We ran DFT-r2SCAN on an In atom (neighbours O at 2.12, 2.12, 2.19 and 2.20 Å; H at 1.81 Å; nearest metal Zn at 3.21 Å; 1.81 Å from the defect) at an O vacancy holding two H (charge 0; as two H on metals; the missing O was bonded to 3 Ga; nearest metals Ga at 1.6 Å, Ga at 2.1 Å, Ga at 2.8 Å, Ga at 2.9 Å and Zn at 3.3 Å) in a-InGaZnO₄ (cooling rate 3 K/ps) (remark: not checked against measurements; a learned potential made the glass; includes a lasting rearrangement of the glass; with the core hole its sign may differ) and found that its initial-state ΔBE(In 1s) vs. the In mean in the defect-free film is 0.06 eV and its In 1s binding energy shift in the initial-state approximation, relative to the same atom without the defect is -0.61 eV.